r²SCAN on HSE06 geometries predicts that the O-H pair (O_N–H_i) in BN (boron nitride) (F-43m) (charge +1, spin 1/2, about C3v symmetry, nucleus: B with 4 N at 1.54 to 1.57 Å, 3.32 Å from the atom with the most spin, mean of 3 alike) (remark: this charge is never the stable one; in a test radical the isotropic part was over 25% off the all-electron value) has an a_iso(¹¹B) of 15.7 MHz and an A_dip(¹¹B) (A∥ = A_iso + 2A_dip) of 1.95 MHz. HSE06 predicts that the B-C pair (B_Al–C_N) in w-aluminum nitride (charge +2, spin 1/2, about Cs symmetry, nucleus: B with 2 N at 1.50 to 1.51 Å and 1 C at 1.54 Å, part of the defect, 1.54 Å from the atom with the most spin) (remark: in a test radical the isotropic part was over 25% off the all-electron value) has an a_iso(¹¹B) of -22.5 MHz and an A_dip(¹¹B) (A∥ = A_iso + 2A_dip) of 1.90 MHz.